Computed values

Compound	Symmetry	Theory	Remark	Phonon-limited mean free path of electrons at 300 K [nm]	Phonon-limited resistivity at 300 K [μΩ cm]
Fe6Ga2B	P-62m	phonons alone in PBEsol, with the spins held in order, at 300 K	-	9.0	20.71
Fe5Ga3	Cmmm	phonons alone in PBEsol, with the spins held in order, at 300 K	-	9.6	28.77
L12 Fe3Ga	-	phonons alone in PBEsol, with the spins held in order, at 300 K	-	10.7	21.61
D03 Fe3Ni	-	phonons alone in PBEsol, with the spins held in order, at 300 K	-	39.1	4.03
GdGa	Cmcm	phonons alone in PBEsol, with the spins held in order, at 300 K	-	2.9	73.55
Fe8Rh	I4/mmm	phonons alone in PBEsol, with the spins held in order, at 300 K	-	8.6	9.39
bct Fe3B	-	phonons alone in PBEsol, with the spins held in order, at 300 K	relaxed again into space group I-42m	3.0	80.33
Fe8Ir	I4/mmm	phonons alone in PBEsol, with the spins held in order, at 300 K	-	7.5	11.14
Fe2Co5	C2/m	phonons alone in PBEsol, with the spins held in order, at 300 K	-	51.2	2.87
MnNi4	I4/m	phonons alone in PBEsol, with the spins held in order, at 300 K	-	36.3	6.96
Th2Zn17-type Y2Fe17	-	phonons alone in PBEsol, with the spins held in order, at 300 K	relaxed again to a volume 10% smaller than its try's	1.4	161.27
MnRh3	Pm-3m	phonons alone in PBEsol, with the spins held in order, at 300 K	-	4.1	18.75
Fe13Si3	Pm-3m	phonons alone in PBEsol, with the spins held in order, at 300 K	-	4.4	30.82
CoNi2	Immm	phonons alone in PBEsol, with the spins held in order, at 300 K	-	73.9	1.82
Heusler Co2HfSn	-	phonons alone in PBEsol, with the spins held in order, at 300 K	-	10.3	27.31
Fe4Ir	I4/m	phonons alone in PBEsol, with the spins held in order, at 300 K	-	7.5	15.47